Formula; Space group; Theory; Magnetization M [μB/atom]
LuCrSe3; Pnma; r²SCAN+rVV10; 0.00